Cu4 Pd1 Y1 (R3m, #160) | r2SCAN meta-GGA | volume 15.0 Å³/atom